- MgSnGeO5 (space group C2/c): r2SCAN meta-GGA volume 12 Å³/atom
- hexagonal Ta₃VB₈ (space group P6/mmm, No. 191): r2SCAN meta-GGA resistivity times mean free path along worst axis 9.45 ×10⁻¹⁶ Ω m²
- tetragonal MnRh₄ZnGa₂ (space group P4/mmm, No. 123): r2SCAN meta-GGA mean Bader basin volume (Mn) 9.9 Å³, mean Bader basin volume (Rh) 16.4 Å³, mean Bader basin volume (Zn) 10.3 Å³, mean Bader basin volume (Ga) 11.1 Å³
- Co3Rh2Ga8 (space group Cmmm): r2SCAN meta-GGA interband ε2 (3 eV) 11, interband ε2 (5 eV) 7.6
- Li4Ni3Sb(PO4)4 (space group Pm): r2SCAN+U energy of formation -2.1 eV/atom
- MnPd2Cu (space group I4/mmm): r2SCAN meta-GGA colour CIELAB (L*) 83, colour CIELAB (a*) 1, colour CIELAB (b*) -2, colour CIELAB (C*) 2
- K2NdErSe4 (space group P2/m): r2SCAN+rVV10 electron mass (along b) 0.44 m_e, electron mass (at 6° from a) 0.53 m_e, electron mass (at 6° from the normal to the ab plane) 0.79 m_e
- tetragonal SrAgP (space group I4₁md, No. 109): r2SCAN meta-GGA mean Bader charge (Sr) 1.45 e, mean Bader charge (Ag) -0.25 e, mean Bader charge (P) -1.21 e